Simulation summary

Task: estimate the RPBE ΔSCF on r2SCAN+rVV10 geometries result for a Ga atom (in CH3Ga; bonded to C, and to 3 Ta of the surface) of reacted GaMe3 (split into CH3Ga (on Ta) and 2 × CH3 (on Ta)) on bare Ta(110) (coverage 0.81 per nm²) (remark: not checked against measurements; other products may be lower).
Answer: work-function-corrected Ga 2p3/2 core-level shift relative to Ga bonded to 3 C in gaseous GaMe3 (adsorbate-free surface Φ added) -2.33 eV

Q: What does rev-vdW-DF2 give for an interstitial fluorine impurity just beneath the (100) face of rhodium (areal fluorine concentration 1.7 nm⁻², lowest-energy configuration with the atom 2.15–4.3 Å below the surface)?
A: The F vibrational frequency (lowest of three modes, frozen lattice) is 397 cm-1, the ν_mid(F) (middle of 3 modes, fixed host) is 427 cm-1 and the highest of three vibrational eigenfrequencies with only the F atom free to move is 447 cm-1.

Q: What does r2SCAN give for a Zn atom (with a share of the trapped electrons; neighbours O at 1.98, 2.00 and 2.18 Å; nearest metal Zn at 2.46 Å; 1.67 Å from the defect) at an O vacancy (charge 0; the missing O was bonded to 4 Zn; nearest metals Zn at 1.7 Å, Zn at 1.7 Å, Zn at 1.8 Å, Zn at 2.4 Å and Zn at 3.2 Å) in amorphous InZnO_x (In/Zn = 1/5) (remark: a learned potential made the glass)?
A: The increase in s-electron count within the atomic sphere relative to the same atom without the defect is 0.05.

Q: What does a mean-field microkinetic model on rev-vdW-DF2 (worse than guessing on published processes) give for thermal atomic layer deposition of Co on Co(0001) using bis(cyclopentadienyl)cobalt followed by N2O (doses: 10 Pa for 2 s then 100 Pa for 10 s, with 5 s purges) (remark: this model missed its lab check; may miss an oxide, with no Hubbard U; the model has no sink for the precursor's carbon, so any that stays limits growth; saturation is unsure, as dense layers rebuild the surface; no growth of Co, with solid C favoured; that may be false, as this functional puts deposition too far uphill)?
A: The net number of Co atoms deposited per unit area per cycle at 100 °C is 0.00 atoms/nm² and the net number of Co atoms deposited per unit area per cycle at 200 °C is 0.028 atoms/nm².

Task: estimate the r2SCAN result for an O atom (bonded to 1 In, 2 Ga and 1 Zn; to 1 In, 1 Ga and 1 Zn without the defect; 3.60 Å from the defect) at an O vacancy holding one H (charge +1; as H on metal; the missing O was bonded to 2 Ga and 2 Zn; nearest metals Zn at 1.7 Å, Ga at 1.9 Å, Ga at 2.3 Å, Zn at 2.4 Å and Ga at 3.4 Å) in amorphous oxide with a metal composition of In:Ga:Zn = 1:3:2 (remark: such values missed their lab check; a learned potential made the glass).
Answer: C_Q (e²qQ/h) of ¹⁷O -2.91 MHz and quadrupole asymmetry parameter η 0.52

Q: What does HSE06 give for oxygen interstitial (O_i) in amorphous Ga-Zn oxide with Ga:Zn = 1:1 (mean over 4 sites with 1 Ga + 2 Zn around the defect's anion) (remark: a learned potential made the glass; not checked against measurements; a lower hop is often missed)?
A: The lowest single-hop barrier (charge -2, the spare oxide ion moves on) is 0.85 eV.

Task: estimate the ωB97M-V//ωB97X-D3(BJ) (ωB97X-V for some structures) result for the gas-phase oxygen transfer MoCp(CO)(NO) + N2O → MoOCp(CO)(NO) + N2 (remark: this method missed its lab check on transition metals' reaction enthalpies).
Answer: ΔHr(T = 298 K) -296.9 kJ mol⁻¹, reaction Gibbs free energy (T = 100 °C, p = 1 bar) -297.9 kJ mol⁻¹, reaction Gibbs free energy (T = 200 °C, p = 1 bar) -298.3 kJ mol⁻¹, reaction Gibbs free energy (T = 300 °C, p = 1 bar) -298.7 kJ mol⁻¹ and reaction Gibbs free energy (T = 400 °C, p = 1 bar) -299.2 kJ mol⁻¹

Task: estimate the r2SCAN+rVV10 result for the band of the bend of CH bonded to two C and Ru (mixed with the rock of CH3 bonded to C; the 3rd highest in wavenumber of 4 such; 2 modes per cell) at the reacting site after the step Cu(acac)2 → Cu(acac)* + acac* on uncovered (0001) face of ruthenium (simulation cell of 1.0 nm²) (remark: not checked against measurements; the product may have lower forms).
Answer: infrared band strength per cell for out-of-plane polarisation 2.5 km/mol

Task: estimate the PBEsol on HSE06 geometries result for an O vacancy with added Cl (charge +1; 0.4 Å into the amorphous SiO2 from the interface; nearest its centre are Cl at 0.0 Å, Si at 2.1 Å and In at 2.6 Å) in a stack of amorphous InGaZnO4 capped with amorphous SiO2 (model no. 2) (remark: atoms' shifts narrowly missed their lab check; one small model of the interface; includes a wider rearrangement of the stack).
Answer: change in initial-state O 1s binding energy caused by the defect at one atom 3.1 Å from its centre 0.35 eV, change in initial-state O 1s binding energy caused by the defect at one atom 3.2 Å from its centre 0.43 eV, defect-induced ΔEB(O 1s) (initial state, one atom 3.3 Å from the defect center, lower of 2 distinct values there) -0.27 eV, initial-state contribution to the defect-induced O 1s binding-energy shift ΔEB of an individual atom 3.3 Å from the defect center (algebraically higher of 2 distinct shifts at that distance) 0.13 eV, change in initial-state Si 2p binding energy caused by the defect at one atom 3.3 Å from its centre -0.05 eV and change in initial-state O 1s binding energy caused by the defect at one atom 3.4 Å from its centre 0.29 eV

Q: What does r2SCAN+rVV10 give for a Hf atom (bonded to 4 N, and to 2 Pt of the surface) of intact adsorbed Hf(NMe2)4 on bare Pt(111) (coverage 0.94 per nm²)?
A: The shortest Hf-N bond distance is 2.04 Å, the d_max(Hf–N) is 2.35 Å, the Hf–Pt bond length to the surface is 2.80 Å and the vertical distance above the highest heavy atom of the adsorbate-free surface is 2.5 Å.

Q: What does r2SCAN on HSE06 geometries give for Rh at the Hf position in monoclinic HfO2 (P21/c, #14) (charge +1, spin 1, about C1 symmetry, nucleus: Hf with 7 O at 2.02 to 2.30 Å, 3.45 Å from the atom with the most spin) (remark: hardly checked against measurements for such a metal; the isotropic part lacks core polarization)?
A: The ¹⁷⁷Hf isotropic hyperfine parameter a_iso is 4.72 MHz and the ¹⁷⁷Hf dipolar HFC A_dip (A∥ = A_iso + 2A_dip) is 0.68 MHz.

Task: estimate the r2SCAN on r2SCAN+rVV10 geometries result for a C atom (in C5HF6O2; bonded to 3 F and C; one of 2 alike) of reacted hexafluoroacetylacetone (enol) (split into C5HF6O2 (on Y) and H (on O)) on OH-terminated bixbyite Y2O3(111) with a bridging OH density of 3.1 nm⁻² (coverage 0.52 × 10¹⁴ cm⁻²) (remark: other products may be lower).
Answer: ground-state q_Bader(C) 1.82 e and CLS_max − CLS_min for C 1s over like atoms (initial state) 0.18 eV

Q: What does PBEsol ΔSCF on r2SCAN+rVV10 geometries give for a C atom (in C2H6Al; bonded to 3 H and Al; one of 2 alike) of reacted AlMe3 (split into C2H6Al (on Si) and CH3 (on Si)) on Si(111)-2×2 with adatoms plus rest atoms, clean (coverage 0.65 × 10¹⁴ cm⁻²) (remark: its lab check passed, but had no case like this; the real surface's full reconstruction is left out; other products may be lower)?
A: The C 1s binding energy (referenced to the vacuum level of the adsorbate-free surface, calibrated to one measured line) is 287.67 eV.

Q: What does HSE06 ΔSCF on r2SCAN+rVV10 geometries give for an In atom (bonded to 6 O, and to O of the surface) of intact adsorbed In(acac)3 on hydroxyl-covered (0001) face of alpha-Al2O3 bearing 15.3 bridged OH groups per square nanometre (coverage 0.73 × 10¹⁴ cm⁻²) (remark: not checked against measurements)?
A: The core-level In 3d5/2 binding-energy shift (relative to In bonded to 6 O in gaseous In(acac)3) is -0.26 eV.

Q: What does r2SCAN on HSE06 geometries give for a defect pair of Ca at the Zr position and N at the O position in monoclinic ZrO2 (defect charge +2, S = 1/2, O position (3 × Zr, d_avg = 2.09 Å), ~C1 point symmetry)?
A: The net unpaired spin on all calcium atoms combined is 0.00 electrons, the net unpaired spin on all nitrogen atoms combined is 0.63 electrons, the net unpaired spin on all oxygen atoms combined is 0.34 electrons and the net unpaired spin on all zirconium atoms combined is 0.02 electrons.

Task: estimate the r2SCAN+rVV10 result for Hf0.5Zr0.5O2 in space group Pca2₁ (No. 29) ((101) thin film, in-plane biaxial strain +1%, one Hf16Zr16O64 quasirandom supercell, homogeneous ferroelectric switching along the polar/spacer layer-exchange path) (remark: not checked against measurements).
Answer: Psp (half the switching charge along c) 51.3 μC cm⁻² and spontaneous polarisation normal to the film surface, Ps,⊥ 36.6 μC cm⁻²

Task: estimate the PBEsol ΔSCF on r2SCAN+rVV10 geometries result for a surface Si atom (bonded to 6 Ni, and to Hf of the adsorbate; 1.4 Å below the adsorbate-free surface's top heavy atom) beside reacted HfI4 (split into HfI2 (on Ni and Si), I (on Ni) and I (on Si)) on pristine (010) facet of Pnma NiSi (smallest lattice constant b) (coverage 0.89 × 10¹⁴ cm⁻²) (remark: its lab check passed, but had no case like this; the thin slab distorts; the surface is metastable, as it has a lower form; other products may be lower).
Answer: EB(Si 2p3/2) (EF = 0, calibrated to one experimental line) 99.70 eV and XPS chemical shift of Si 2p3/2 from the substrate component -0.06 eV

Q: What does r2SCAN+rVV10//rev-vdW-DF2 give for surface-bound Al(CH3CH(CH2)CH3)3 on RuAl (110), Al/Ru-terminated (remark: the same calculation in rev-vdW-DF2 missed its lab check; the slab's lower magnetic state isn't used)?
A: The E_ads (negative if bound) is -3.06 eV and the formation energy w.r.t. Al(s) + CH4(g) + H2(g) is 5.71 eV.

Q: What does HSE06 give for a defect pair of a substitutional Be impurity and a substitutional Sn impurity in cubic C (Fd-3m, #227) (charge -1, spin 1/2, about C3v symmetry, nucleus: Sn with 6 C at 1.93 to 2.46 Å and 1 Be at 1.96 Å, part of the defect, 1.96 Å from the atom with the most spin) (remark: the isotropic part lacks core polarization)?
A: The A(¹¹⁹Sn) principal value (smallest in magnitude) is -6252 MHz, the intermediate-magnitude principal value of the ¹¹⁹Sn hyperfine tensor is -6252 MHz and the largest-magnitude ¹¹⁹Sn A-tensor principal component is -7382 MHz.

Task: estimate the transition-state theory on r2SCAN+rVV10 result for the reaction Si-Si + CH3OH → Si-OCH3 + H-Si of one molecule with one Si-Si bond in a-Si:H supercell of composition H12Si108 (hydrogen atomic fraction 10%) (at one 2.47 Å bond selected for its low-energy transition state, attacked Si coordinated to 4 Si, leaving Si to 4 Si at 102°, 104° and 135° to that bond) (remark: not checked against measurements; a learned potential made the glass; other bonds change too; may be several orders of magnitude too high; the highest of 3 saddles; includes the molecule's move from another atom, where it may react more easily; no tunnelling or back reaction).
Answer: base-10 logarithm of the unimolecular rate constant in s⁻¹ for reaction of the pre-reactive complex at 25 °C 0.1

Task: estimate the BEEF-vdW + harmonic transition-state theory on rescaled rev-vdW-DF2 geometries and vibrations result for inward hopping of F at the Sc termination of ScSi(010) (c shortest, b longest, most weakly held atom of an adsorbed F layer, 10.3 atoms per nm² (6 per cell), remainder left on the surface, surface minimum to subsurface minimum (≤ 2.15 Å), both lowest-energy sites) (remark: not checked against measurements; rough, as the saddle is mainly a motion of other atoms; the saddle leads to a state with another adatom moved).
Answer: common logarithm of the first-order rate constant (s⁻¹) at 200 °C 1.7, common logarithm of the first-order rate constant (s⁻¹) at 300 °C 3.7 and common logarithm of the first-order rate constant (s⁻¹) at 400 °C 5.0

Q: What does BEEF-vdW on rescaled rev-vdW-DF2 geometries give for substitutional Zn at the Zr site 1.1 Å below the Si-terminated ZrSi2(021) surface (axes c < a < b, Zn relaxes off the site) (remark: the same calculation in rev-vdW-DF2 missed its lab check on pure metals)?
A: The substitution energy E_sub (Zn on the Zr site, elemental solid reference states) is 2.77 eV and the segregation energy ΔE_seg referenced to a like site 4.6 Å beneath the surface (negative values favour this site) is -1.30 eV.

Task: estimate the binary-encounter-Bethe (BEB) theory on G0W0 levels//ωB97X-D3(BJ) result for gaseous PH2Me (name: methylphosphine) (remark: not checked against measurements).
Answer: electron-impact TICS at 10 eV 0.0453 Å², electron-impact TICS at 12 eV 0.442 Å², electron-impact TICS at 15 eV 1.35 Å², electron-impact TICS at 20 eV 3.29 Å², electron-impact TICS at 30 eV 5.91 Å² and electron-impact TICS at 50 eV 7.69 Å²

Task: estimate the r2SCAN with half a core hole result for an O atom (neighbours Ga at 1.79 Å (which has 4 O), Zn at 1.93 Å (4 O), Zn at 1.97 Å (4 O)) in amorphous Ga-Zn oxide (Ga:Zn = 1:2) (defect-free, quenched sample 3, 1 eV broadening, energy scale calibrated to ZnO's measured peak) (remark: such values missed their lab check; a learned potential made the glass).
Answer: X-ray absorption onset E_onset at the O K edge (0.25 Mb criterion) 532.26 eV, O K-edge XAS intensity-weighted average energy (IWAE, 528–548 eV) 538.82 eV and position of the only O K-edge absorption peak 537.0 eV